Simulation summary

[DFT (LDA)] Cu3In5Sn3Sb (Amm2): density of states within about 0.4 eV of the Fermi level = 0.383 states/eV per atom